Calculated properties

Within DFT (r2SCAN), RbAcTiO₄ (P2₁/m) is found to have a m*h,b of 4.0 m0 and a hole mass along the a-axis of 6.6 m0.
K₂InVBr₆ (P1̄) was studied in r2SCAN+U+rVV10, where its effective mass of holes at 9° to the a-axis equals 0.26 m0, its hole mass along an axis tilted 4° from [011̄] equals 0.89 m0 and its hole mass along an axis tilted 13° from [111] equals 1.4 m0.
Na2PuF6 (Immm) was studied in DFT (r2SCAN), where its m*h,b equals 3.8 m0 and its hole mass along the a-axis equals 21 m0.
C₁₆H₁₄Cl₂N₂O₂ (P1̄) was studied in r2SCAN+rVV10, where its hole mass along an axis tilted 3° from [011̄] equals 4.0 m0, its hole mass along an axis tilted 21° from [110] equals 21 m0 and its valence-band hole effective mass at an angle of 23° to the reciprocal axis a* equals 48 m0.
Within r2SCAN+rVV10, CsPbBrCl₂ (P4/mbm) is found to have an effective mass of holes in the a–b plane of 0.37 m0 and a hole effective mass along c of 0.19 m0.
Within DFT (r2SCAN), K₃TiO₃(NH₂) (P1̄) is found to have a valence-band hole effective mass at an angle of 6° to the reciprocal axis a* of 31 m0 and a hole mass along an axis tilted 15° from [011̄] of 38 m0.
Tl₃MoF₇ (Cm) was studied in r2SCAN+U, where its mh* (10° from c) equals 1.8 m0, its valence-band hole effective mass at an angle of 10° to the reciprocal axis a* equals 3.6 m0 and its m*h,b equals 4.4 m0.
Within r2SCAN+U, FeGaF₆ (R3̄) is found to have an effective mass of holes in the a–b plane of 2.9 m0 and a hole effective mass along c of 2.0 m0.
Within DFT (r2SCAN), Rb₂SrNpO₄ (P2/m) is found to have a m*h,b of 4.0 m0 and a hole mass along an axis tilted 11° from [101̄] of 34 m0.
AgSbSeS (R3m) was studied in r2SCAN+rVV10, where its effective mass of holes in the a–b plane equals 0.22 m0 and its hole effective mass along c equals 8.3 m0.
Within r2SCAN+rVV10, C₁₃H₉N₂O₃ReS (P1̄) is found to have a hole mass along an axis tilted 17° from [011] of 25 m0.
C₁₇H₁₂BrNO (P1̄) was studied in r2SCAN+rVV10, where its hole mass along an axis tilted 15° from [111̄] equals 2.9 m0, its hole mass along an axis tilted 23° from [111] equals 4.9 m0 and its valence-band hole effective mass at an angle of 27° to the reciprocal axis a* equals 7.0 m0.
Within r2SCAN+U+rVV10, RbMnSn₂Cl₈ (P1̄) is found to have a hole mass along an axis tilted 16° from [111̄] of 0.96 m0, a hole mass along an axis tilted 20° from [11̄1̄] of 1.4 m0 and an effective mass of holes at 8° to the a-axis of 4.0 m0.
Within DFT (r2SCAN), SnRuTe (P21/c) is found to have a hole effective mass perpendicular to the ab plane of 0.58 m0, a m*h,b of 0.67 m0 and a hole mass along the a-axis of 0.90 m0.
YAgS₂ (I4₁md) was studied in DFT (r2SCAN), where its effective mass of holes in the a–b plane equals 0.42 m0 and its hole effective mass along c equals 5.0 m0.
Within r2SCAN+U, vanadium(III) oxide (C2/c) is found to have a valence-band hole effective mass at an angle of 11° to the reciprocal axis a* of 2.4 m0, a m*h,b of 11 m0 and a mh* (11° from c) of 11 m0.
Within r2SCAN+U, cobalt(III) phosphate (Cmcm) is found to have a hole mass along the a-axis of 1.1 m0, a m*h,b of 1.3 m0 and a hole effective mass along c of 1.6 m0.
RbSiS₃ (P1̄) was studied in r2SCAN+rVV10, where its hole mass along an axis tilted 9° from [110] equals 0.71 m0, its effective mass of holes at 9° to the ab-plane normal equals 2.5 m0 and its hole mass along an axis tilted 7° from [11̄0] equals 3.9 m0.
Within r2SCAN+rVV10, Cs2TlBr3 (C2/m) is found to have a hole mass along an axis tilted 11° from [101̄] of 3.8 m0, a m*h,b of 6.2 m0 and a hole mass along an axis tilted 11° from [101] of 9.0 m0.
Within r2SCAN+rVV10, CsRbGeS₃ (C2/m) is found to have a m*h,b of 2.9 m0, a valence-band hole effective mass at an angle of 5° to the reciprocal axis a* of 4.6 m0 and a mh* (5° from c) of 4.8 m0.
Within r2SCAN+rVV10, Cs₂InI₅ (I4mm) is found to have an effective mass of holes in the a–b plane of 1.4 m0 and a hole effective mass along c of 3.1 m0.
Within r2SCAN+U+rVV10, TlCaMnBr₆ (P3̄) is found to have an effective mass of holes in the a–b plane of 2.0 m0 and a hole effective mass along c of 2.7 m0.
Within r2SCAN+rVV10, cyanobenzene (Pc) is found to have a m*h,b of 10 m0, a valence-band hole effective mass at an angle of 2° to the reciprocal axis a* of 11 m0 and a mh* (2° from c) of 20 m0.
Within DFT (r2SCAN), CuP4N7 (Pmn21) is found to have a m*h,b of 1.0 m0 and a hole mass along the a-axis of 22 m0.
Within DFT (r2SCAN), ScTiTaO₆ (P4₂nm) is found to have an effective mass of holes in the a–b plane of 1.9 m0 and a hole effective mass along c of 2.5 m0.
Ba₂Ag₂ZnO₂Se₂ (I4/mmm) was studied in DFT (r2SCAN), where its effective mass of holes in the a–b plane equals 0.58 m0 and its hole effective mass along c equals 3.2 m0.
barium metatantalate (Pmma) was studied in DFT (r2SCAN), where its m*h,b equals 1.3 m0 and its hole effective mass along c equals 20 m0.
BaAgP₃O₉ (P2₁2₁2₁) was studied in DFT (r2SCAN), where its hole effective mass along c equals 16 m0.
Within r2SCAN+U, BaMnF₆ (R3̄m) is found to have an effective mass of holes in the a–b plane of 3.7 m0 and a hole effective mass along c of 11 m0.
Within DFT (r2SCAN), Li₄GeSiO₆ (C2) is found to have an effective mass of holes in the [101] direction of 1.5 m0, a m*h,b of 2.2 m0 and a hole mass along an axis tilted 2° from [101̄] of 5.0 m0.
TlAg₂AlSe₄ (I4̄) was studied in r2SCAN+rVV10, where its effective mass of holes in the a–b plane equals 1.1 m0 and its hole effective mass along c equals 1.0 m0.
Within DFT (r2SCAN), LiZrO(PO₄) (C2/c) is found to have a hole effective mass along c of 0.28 m0.